Calculations on an O atom (bonded to C and Pd; one of 4 alike) of gaseous bis(hexafluoroacetylacetonato)palladium (Pd(hfac)2) (isolated, in vacuum) with r²SCAN ΔSCF on r²SCAN+rVV10 geometries (remark: its lab check passed, but lacked some of these elements) yield an O 1s core ionization energy (vacuum-level reference, calibrated using one measured peak) of 538.97 eV, a ΔEB(O 1s) relative to O bound to 2 H in H2O(g) of -0.93 eV, an initial-state component of the O 1s binding energy shift with respect to O coordinated by 2 H atoms in gaseous H2O of 2.09 eV and an O 1s BE shift due to final-state effects, referenced to O with 2 bonded H neighbors in H2O vapor of -3.02 eV.
Calculations on a surface O atom (bonded to 3 Hf, and to Hf of the adsorbate; 1.3 Å below the adsorbate-free surface's top heavy atom) beside the adsorbed product of the step O-H* + Hf(NEtMe)4 → O-Hf(NEtMe)3* + HNEtMe on hydroxylated monoclinic HfO2(-111), with 2.3 terminal OH and 2.3 bridging OH per nm² (coverage 0.76 per nm²) with r²SCAN ΔSCF on r²SCAN+rVV10 geometries (remark: its lab check passed, but had no case like this; the product may have lower forms) yield an O 1s core-level binding energy (CLBE, from the surface's pre-adsorption vacuum level, aligned to one measured peak) of 535.12 eV, an O 1s core-level shift with respect to the substrate line of -0.09 eV, an initial-state component of the O 1s binding energy shift with respect to the substrate line of -0.07 eV and a core-hole screening contribution to the O 1s BE shift relative to the substrate signal of -0.02 eV.